Relaxed structures from a DFT study of interstitial O at the Si core of the Lomer edge dislocation in SiC (F-43m)

They can include metastable forms and reference structures, such as a clean host or a free molecule. Learned potentials proposed many of the starting structures, and made any amorphous part.

The defect in the dipole's cell (C280OSi280, charge +2), relaxed in r2SCAN:
561
Lattice="15.3561 -15.482 -1.5404 15.3562 15.482 1.5401 0 0 12.3218" pbc="T T T"
Si 15.297 -13.82 0.001
C 13.898 -12.653 0
C 16.927 -12.721 0
Si 15.739 -9.395 0
Si 18.81 -9.432 0
Si 12.733 -9.32 0
Si 9.726 -9.206 0
C 14.27 -8.264 -0.001
C 17.301 -8.299 -0.001
C 20.411 -8.337 -0.001
C 8.185 -8.191 0
C 11.266 -8.205 0
Si 6.649 -5.155 0
Si 9.727 -5.158 0
Si 12.741 -5.077 -0.002
Si 15.739 -4.996 -0.003
Si 18.823 -4.949 -0.002
Si 21.967 -4.881 -0.001
Si 25.12 -4.884 0
C 8.188 -4.17 0.001
C 11.205 -4.061 -0.002
C 5.18 -4.047 0.003
C 14.177 -3.916 -0.004
C 17.221 -3.863 -0.002
C 20.343 -3.791 -0.001
C 26.747 -3.793 0.001
C 23.545 -3.695 0
Si 7.052 -1.009 0.004
Si 9.379 -1.048 -0.005
Si 4.174 -0.67 0.001
Si 12.264 -0.728 -0.023
Si 1.121 -0.582 0.001
Si 15.276 -0.595 -0.003
Si 18.366 -0.521 -0.002
Si 28.73 -0.518 0.001
Si 21.553 -0.369 -0.002
Si 25.539 -0.369 0.001
C 15.058 -14.905 1.541
Si 14.065 -11.565 1.541
Si 17.104 -11.627 1.541
C 15.648 -10.486 1.541
C 18.729 -10.545 1.544
C 12.668 -10.374 1.54
Si 8.185 -7.179 1.54
Si 11.272 -7.185 1.54
Si 14.287 -7.198 1.54
Si 17.322 -7.191 1.541
Si 20.426 -7.195 1.543
Si 23.538 -7.208 1.541
C 6.639 -6.171 1.541
C 9.734 -6.173 1.54
C 12.78 -6.119 1.539
C 15.788 -6.084 1.54
C 18.863 -6.071 1.54
C 21.985 -6.035 1.54
Si 8.193 -3.166 1.54
Si 5.259 -3.001 1.541
Si 11.142 -3.023 1.539
Si 14.063 -2.84 1.539
Si 17.109 -2.766 1.539
Si 20.262 -2.67 1.539
Si 26.831 -2.671 1.541
Si 23.546 -2.541 1.54
C 9.619 -2.051 1.54
C 6.784 -2.025 1.54
C 12.483 -1.783 1.539
C 3.929 -1.749 1.541
C 15.486 -1.68 1.539
C 18.571 -1.615 1.539
C 28.526 -1.612 1.541
C 21.777 -1.481 1.539
C 25.316 -1.481 1.541
Si 10.425 1.257 1.54
Si 6.091 1.5 1.54
Si 3.004 1.611 1.541
O 8.813 1.555 1.54
Si 13.389 1.574 1.539
Si 16.438 1.655 1.539
Si 19.446 1.753 1.539
Si 27.642 1.755 1.541
Si 22.257 2.079 1.539
Si 24.831 2.08 1.541
C 7.797 2.575 1.54
C 11.667 2.626 1.54
C 4.667 2.684 1.54
C 14.796 2.751 1.54
C 17.831 2.828 1.54
C 20.709 3.047 1.54
C 26.378 3.046 1.54
C 23.543 3.321 1.54
Si 9.737 5.94 1.54
Si 6.591 5.975 1.54
Si 12.897 6.034 1.54
Si 15.982 6.084 1.54
Si 18.992 6.162 1.54
Si 22 6.276 1.54
C 8.175 7.112 1.54
C 11.291 7.12 1.54
C 14.414 7.172 1.541
C 17.454 7.217 1.541
C 20.459 7.277 1.541
Si 18.998 10.415 1.542
Si 12.908 10.529 1.541
Si 15.998 10.492 1.541
C 14.514 11.621 1.541
C 17.566 11.58 1.541
Si 15.31 -13.82 3.082
C 13.909 -12.654 3.081
C 16.958 -12.724 3.08
Si 15.742 -9.395 3.082
Si 18.815 -9.432 3.085
Si 12.735 -9.32 3.081
Si 9.726 -9.206 3.081
C 14.272 -8.265 3.08
C 17.304 -8.3 3.082
C 20.415 -8.337 3.088
C 8.186 -8.192 3.08
C 11.268 -8.206 3.08
Si 6.649 -5.155 3.08
Si 9.727 -5.158 3.081
Si 12.741 -5.077 3.081
Si 15.74 -4.996 3.081
Si 18.823 -4.949 3.081
Si 21.968 -4.881 3.081
Si 25.12 -4.884 3.081
C 8.189 -4.17 3.079
C 11.205 -4.061 3.08
C 5.18 -4.047 3.079
C 14.177 -3.916 3.082
C 17.222 -3.863 3.08
C 20.343 -3.791 3.08
C 26.747 -3.793 3.081
C 23.545 -3.695 3.081
Si 7.052 -1.009 3.077
Si 9.379 -1.048 3.085
Si 4.174 -0.67 3.081
Si 12.264 -0.728 3.102
Si 1.121 -0.582 3.083
Si 15.275 -0.595 3.08
Si 18.366 -0.521 3.079
Si 28.73 -0.519 3.082
Si 21.553 -0.369 3.079
Si 25.539 -0.369 3.082
C 10.618 0.289 3.113
C 5.885 0.396 3.074
C 2.786 0.521 3.08
C 13.622 0.494 3.082
C 16.686 0.571 3.08
C 19.771 0.671 3.079
C 27.322 0.671 3.081
C 22.73 1.067 3.08
C 24.36 1.067 3.081
Si 8.081 3.651 3.113
Si 11.467 3.741 3.078
Si 4.86 3.781 3.087
Si 14.612 3.845 3.08
Si 17.659 3.916 3.08
Si 20.609 4.097 3.08
Si 26.474 4.097 3.081
Si 23.542 4.285 3.081
C 6.535 4.833 3.095
C 9.754 4.764 3.071
C 12.966 4.912 3.078
C 16.069 4.99 3.081
C 19.057 5.107 3.081
C 22.013 5.271 3.08
C 25.071 5.27 3.081
Si 11.291 8.272 3.08
Si 14.403 8.286 3.081
Si 17.442 8.287 3.081
Si 20.456 8.298 3.08
C 9.74 9.443 3.081
C 12.861 9.403 3.081
C 15.942 9.399 3.081
C 18.952 9.368 3.081
Si 14.633 12.721 3.082
Si 17.691 12.662 3.081
C 16.264 13.815 3.082
C 15.064 -14.905 4.622
Si 14.072 -11.565 4.622
Si 17.12 -11.63 4.621
C 18.753 -10.557 4.621
C 15.659 -10.49 4.62
C 12.673 -10.376 4.62
Si 8.185 -7.179 4.621
Si 11.272 -7.186 4.621
Si 14.288 -7.199 4.621
Si 17.325 -7.191 4.622
Si 20.43 -7.196 4.625
Si 23.542 -7.21 4.621
C 6.639 -6.171 4.62
C 9.733 -6.173 4.62
C 12.78 -6.12 4.621
C 15.789 -6.085 4.622
C 18.865 -6.071 4.623
C 21.988 -6.036 4.621
Si 8.189 -3.168 4.62
Si 5.255 -3.005 4.619
Si 11.137 -3.027 4.625
Si 14.06 -2.84 4.628
Si 17.105 -2.764 4.621
Si 20.261 -2.67 4.62
Si 26.831 -2.671 4.622
Si 23.546 -2.541 4.621
C 9.617 -2.057 4.625
C 6.777 -2.03 4.613
C 12.478 -1.787 4.636
C 3.929 -1.749 4.621
C 15.48 -1.678 4.622
C 18.568 -1.614 4.62
C 28.526 -1.612 4.622
C 21.776 -1.481 4.62
C 25.316 -1.481 4.622
Si 10.185 1.41 4.603
Si 6.229 1.451 4.616
Si 3.042 1.603 4.621
Si 13.344 1.586 4.617
Si 16.424 1.657 4.619
Si 19.442 1.754 4.619
Si 27.647 1.755 4.622
Si 22.256 2.08 4.62
Si 24.832 2.08 4.622
C 8.161 2.413 4.599
C 11.61 2.646 4.618
C 4.765 2.663 4.62
C 14.773 2.751 4.62
C 17.822 2.827 4.62
C 20.706 3.046 4.62
C 26.381 3.046 4.621
C 23.543 3.321 4.621
Si 9.744 5.937 4.619
Si 6.596 5.971 4.632
Si 12.899 6.034 4.619
Si 15.982 6.084 4.621
Si 18.992 6.163 4.62
Si 22 6.276 4.62
C 8.18 7.109 4.621
C 11.294 7.12 4.619
C 14.415 7.173 4.621
C 17.454 7.217 4.621
C 20.46 7.277 4.621
Si 18.998 10.415 4.62
Si 12.908 10.529 4.621
Si 15.998 10.492 4.622
C 14.514 11.621 4.622
C 17.566 11.58 4.622
Si 15.313 -13.82 6.162
C 13.911 -12.654 6.161
C 16.964 -12.724 6.161
Si 15.747 -9.397 6.16
Si 18.825 -9.439 6.16
Si 12.736 -9.321 6.161
Si 9.727 -9.207 6.161
C 20.429 -8.351 6.16
C 14.275 -8.267 6.16
C 17.311 -8.305 6.16
C 8.185 -8.192 6.161
C 11.268 -8.207 6.16
Si 6.647 -5.156 6.161
Si 9.724 -5.16 6.162
Si 12.739 -5.078 6.162
Si 15.738 -4.995 6.162
Si 18.822 -4.947 6.16
Si 21.968 -4.881 6.161
Si 25.121 -4.884 6.161
C 8.186 -4.172 6.16
C 11.202 -4.065 6.163
C 5.178 -4.048 6.16
C 14.174 -3.917 6.165
C 17.219 -3.861 6.16
C 20.342 -3.791 6.16
C 26.747 -3.793 6.162
C 23.545 -3.694 6.161
Si 7.04 -1.03 6.159
Si 9.346 -1.045 6.16
Si 4.18 -0.669 6.161
Si 12.208 -0.689 6.162
Si 1.126 -0.581 6.162
Si 15.255 -0.589 6.159
Si 18.359 -0.519 6.159
Si 28.732 -0.518 6.162
Si 21.551 -0.369 6.16
Si 25.539 -0.368 6.162
C 5.9 0.388 6.159
C 10.485 0.371 6.161
C 2.796 0.52 6.162
C 13.584 0.509 6.16
C 16.67 0.573 6.16
C 19.765 0.672 6.16
C 27.324 0.672 6.162
C 22.728 1.067 6.16
C 24.36 1.066 6.162
Si 8.184 3.575 6.156
Si 4.902 3.768 6.162
Si 11.468 3.755 6.16
Si 14.608 3.847 6.16
Si 17.657 3.916 6.16
Si 20.609 4.097 6.16
Si 26.477 4.097 6.162
Si 23.542 4.285 6.161
C 6.589 4.787 6.16
C 9.777 4.774 6.158
C 12.971 4.915 6.16
C 16.068 4.989 6.161
C 19.056 5.106 6.161
C 22.013 5.27 6.16
C 25.072 5.27 6.161
Si 11.293 8.272 6.161
Si 14.404 8.286 6.161
Si 17.443 8.287 6.161
Si 20.456 8.299 6.16
C 9.742 9.443 6.161
C 12.862 9.402 6.161
C 15.942 9.399 6.162
C 18.953 9.369 6.161
Si 14.633 12.721 6.163
Si 17.69 12.663 6.162
C 16.264 13.815 6.162
C 15.064 -14.905 7.702
Si 14.071 -11.565 7.702
Si 17.12 -11.63 7.701
C 18.753 -10.557 7.7
C 15.659 -10.49 7.701
C 12.673 -10.376 7.701
Si 8.184 -7.18 7.701
Si 11.271 -7.187 7.701
Si 14.288 -7.2 7.7
Si 17.325 -7.193 7.698
Si 20.429 -7.197 7.696
Si 23.542 -7.21 7.7
C 6.638 -6.172 7.701
C 9.732 -6.175 7.701
C 12.779 -6.123 7.7
C 15.79 -6.087 7.699
C 18.865 -6.071 7.697
C 21.988 -6.036 7.7
Si 8.187 -3.17 7.701
Si 5.251 -3.009 7.702
Si 11.129 -3.022 7.7
Si 14.047 -2.83 7.7
Si 17.1 -2.762 7.7
Si 20.259 -2.669 7.7
Si 26.831 -2.67 7.702
Si 23.546 -2.541 7.701
C 9.609 -2.05 7.701
C 6.772 -2.038 7.702
C 12.453 -1.766 7.7
C 3.929 -1.75 7.702
C 15.47 -1.673 7.7
C 18.563 -1.612 7.7
C 28.527 -1.612 7.702
C 21.774 -1.48 7.7
C 25.316 -1.481 7.702
Si 6.237 1.444 7.701
Si 10.141 1.432 7.701
Si 3.049 1.603 7.702
Si 13.328 1.593 7.7
Si 16.418 1.659 7.7
Si 19.439 1.755 7.7
Si 27.648 1.755 7.702
Si 22.255 2.08 7.7
Si 24.832 2.08 7.702
C 8.181 2.407 7.701
C 11.597 2.649 7.701
C 4.776 2.659 7.701
C 14.766 2.752 7.701
C 17.819 2.827 7.701
C 20.704 3.045 7.7
C 26.382 3.045 7.701
C 23.543 3.321 7.701
Si 6.619 5.947 7.701
Si 9.75 5.94 7.701
Si 12.902 6.035 7.701
Si 15.983 6.084 7.701
Si 18.992 6.163 7.7
Si 22 6.276 7.7
C 8.186 7.107 7.701
C 11.298 7.122 7.701
C 14.417 7.173 7.702
C 17.455 7.217 7.702
C 20.46 7.277 7.701
Si 18.997 10.415 7.701
Si 12.908 10.529 7.702
Si 15.998 10.492 7.702
C 14.514 11.621 7.703
C 17.565 11.58 7.702
Si 15.31 -13.82 9.242
C 13.909 -12.654 9.242
C 16.958 -12.724 9.242
Si 15.742 -9.396 9.24
Si 18.815 -9.433 9.236
Si 12.734 -9.32 9.241
Si 9.726 -9.207 9.241
C 14.271 -8.266 9.24
C 17.305 -8.301 9.238
C 20.415 -8.338 9.233
C 8.185 -8.192 9.241
C 11.267 -8.207 9.241
Si 6.647 -5.156 9.241
Si 9.724 -5.16 9.24
Si 12.739 -5.078 9.238
Si 15.738 -4.996 9.237
Si 18.822 -4.948 9.238
Si 21.967 -4.881 9.24
Si 25.12 -4.884 9.241
C 8.185 -4.172 9.242
C 11.202 -4.065 9.237
C 5.178 -4.049 9.244
C 14.175 -3.917 9.235
C 17.219 -3.862 9.238
C 20.342 -3.791 9.239
C 26.747 -3.793 9.242
C 23.545 -3.695 9.241
Si 7.04 -1.03 9.243
Si 9.345 -1.045 9.241
Si 4.18 -0.669 9.242
Si 12.208 -0.689 9.239
Si 1.126 -0.581 9.242
Si 15.255 -0.589 9.24
Si 18.359 -0.519 9.24
Si 28.732 -0.518 9.242
Si 21.551 -0.369 9.24
Si 25.539 -0.368 9.242
C 5.9 0.388 9.244
C 10.485 0.371 9.241
C 2.796 0.52 9.242
C 13.584 0.509 9.24
C 16.67 0.573 9.24
C 19.765 0.672 9.24
C 27.324 0.672 9.242
C 22.728 1.067 9.24
C 24.36 1.066 9.242
Si 8.184 3.575 9.246
Si 4.901 3.768 9.241
Si 11.468 3.755 9.242
Si 14.608 3.847 9.241
Si 17.657 3.916 9.24
Si 20.609 4.097 9.24
Si 26.476 4.097 9.242
Si 23.542 4.285 9.241
C 6.589 4.787 9.242
C 9.777 4.774 9.244
C 12.971 4.915 9.242
C 16.068 4.99 9.241
C 19.056 5.106 9.241
C 22.013 5.27 9.241
C 25.072 5.27 9.241
Si 11.293 8.272 9.242
Si 14.404 8.286 9.242
Si 17.443 8.287 9.242
Si 20.456 8.298 9.241
C 9.742 9.443 9.242
C 12.862 9.402 9.243
C 15.942 9.399 9.243
C 18.953 9.369 9.242
Si 14.634 12.722 9.243
Si 17.691 12.664 9.242
C 16.265 13.815 9.242
C 15.058 -14.905 10.782
Si 14.065 -11.565 10.782
Si 17.104 -11.628 10.781
C 15.648 -10.486 10.78
C 18.729 -10.545 10.778
C 12.668 -10.374 10.781
Si 8.185 -7.179 10.781
Si 11.271 -7.186 10.781
Si 14.287 -7.198 10.78
Si 17.322 -7.191 10.779
Si 20.426 -7.195 10.778
Si 23.538 -7.208 10.78
C 6.638 -6.171 10.782
C 9.733 -6.173 10.781
C 12.779 -6.12 10.779
C 15.787 -6.084 10.778
C 18.862 -6.071 10.779
C 21.985 -6.035 10.78
Si 8.189 -3.168 10.782
Si 5.255 -3.005 10.785
Si 11.137 -3.027 10.776
Si 14.06 -2.841 10.772
Si 17.106 -2.765 10.778
Si 20.261 -2.67 10.78
Si 26.831 -2.671 10.782
Si 23.546 -2.541 10.781
C 9.616 -2.057 10.776
C 6.777 -2.03 10.79
C 12.478 -1.788 10.764
C 3.929 -1.749 10.783
C 15.48 -1.678 10.778
C 18.568 -1.614 10.779
C 28.526 -1.612 10.782
C 21.776 -1.481 10.78
C 25.316 -1.481 10.782
Si 10.185 1.409 10.798
Si 6.23 1.451 10.787
Si 3.042 1.603 10.782
Si 13.344 1.586 10.784
Si 16.424 1.657 10.781
Si 19.442 1.754 10.78
Si 27.647 1.755 10.782
Si 22.256 2.08 10.78
Si 24.832 2.08 10.782
C 8.161 2.413 10.802
C 11.61 2.646 10.784
C 4.765 2.663 10.783
C 14.773 2.751 10.782
C 17.822 2.827 10.781
C 20.706 3.046 10.781
C 26.381 3.046 10.782
C 23.543 3.321 10.781
Si 9.744 5.937 10.784
Si 6.596 5.971 10.77
Si 12.899 6.034 10.783
Si 15.982 6.084 10.781
Si 18.992 6.163 10.781
Si 22 6.276 10.781
C 8.18 7.109 10.781
C 11.294 7.12 10.784
C 14.415 7.173 10.783
C 17.454 7.217 10.782
C 20.459 7.277 10.782
Si 18.996 10.415 10.783
Si 12.908 10.529 10.783
Si 15.998 10.492 10.783
C 14.514 11.621 10.783
C 17.565 11.58 10.783
C 10.618 0.289 12.288
C 5.885 0.397 12.329
C 2.786 0.521 12.323
C 13.622 0.494 12.318
C 16.686 0.57 12.32
C 19.771 0.671 12.32
C 27.322 0.671 12.322
C 22.73 1.067 12.32
C 24.36 1.067 12.322
Si 8.08 3.651 12.289
Si 11.467 3.741 12.324
Si 4.86 3.781 12.316
Si 14.612 3.845 12.321
Si 17.659 3.916 12.321
Si 20.609 4.097 12.32
Si 26.474 4.097 12.322
Si 23.541 4.285 12.321
C 6.535 4.833 12.308
C 9.754 4.764 12.332
C 12.966 4.912 12.324
C 16.069 4.99 12.322
C 19.056 5.107 12.322
C 22.013 5.271 12.321
C 25.07 5.27 12.322
Si 11.291 8.272 12.323
Si 14.403 8.286 12.323
Si 17.442 8.287 12.323
Si 20.456 8.298 12.322
C 9.74 9.443 12.322
C 12.861 9.403 12.323
C 15.942 9.399 12.323
C 18.952 9.369 12.324
Si 14.633 12.721 12.323
Si 17.69 12.663 12.322
C 16.264 13.815 12.323
